Simulation summary

ZrPd5 (Cmmm) by DFT-r2SCAN → calculated density 10.99 g/cc, average nearest-neighbor distance 2.784 Å, cell length a 4.002 Å, lattice parameter b 11.76 Å, cell parameter along the c axis 4.003 Å, Zr-site bond length averaged over the 12 nearest neighbours 2.805 Å
Mg3PtAl3Si2 (P-62m) by DFT-r2SCAN → 300 K lattice-scattering resistivity in the basal plane 13.57 micro-ohm cm, 300 K lattice-scattering resistivity along c 9.281 micro-ohm cm, electron-phonon coupling parameter 0.213, mean free path le of conduction electrons at 300 K 19.44 nm
CsLiMgS2 (C2/m) by DFT-HSE06 → average volume per atom 25.2 Å³/atom
MgIr3 (Imm2) by optPBE-vdW → min. optical phonon freq. at Γ (imag. as negative) 111.9 cm^-1